When Zn incorporated on the Al sublattice in α-AlF3 (space group R-3c, rhombohedral) is calculated with DD-RSH-CAM, the nearest-neighbour Zn–F distance, charge state +1 is 1.78 Å, the Zn dopant offset from the lattice site at q = +1 is 0.20 Å, the nearest-neighbour Zn–F distance, charge state 0 is 1.79 Å, the Zn dopant offset from the lattice site at q = 0 is 0.00 Å, the nearest-neighbour Zn–F distance, charge state -1 is 1.95 Å and the Zn dopant offset from the lattice site at q = -1 is 0.00 Å.